First-principles data

Compound & Symmetry & System & Theory & Smallest-magnitude principal component of the carbon-13 HFC tensor [MHz] & Intermediate-magnitude principal value of the ¹³C hyperfine tensor [MHz] & Principal ¹³C hyperfine coupling constant of largest magnitude [MHz] & Core-polarization contribution to the ¹³C isotropic hyperfine coupling constant [MHz] \\
\hline
4H-SiC & P6$_3$mc & Ti$_{\mathrm{Si}}$-V$_{\mathrm{C}}$ associate, 4H polytype, charge -1, spin 1/2, on the hexagonal site of C and the quasi-cubic site of Si, about Cs symmetry, nucleus: C with 4 Si at 1.86 to 1.89 Å, 3.61 Å from the atom with the most spin, mean of 2 alike & HSE06 hybrid DFT & 4.10 & 4.43 & 9.49 & -1.39 \\